DFT results

[r2SCAN+rVV10] ordered Ba0.25Sr0.75S in Cmmm, no. 65 (remark: without LO-TO splitting): highest zone-center phonon = 257 cm⁻¹
[r2SCAN+U] Ni4TiGeO8 in F-43m (remark: without LO-TO splitting): highest zone-center phonon = 772 cm⁻¹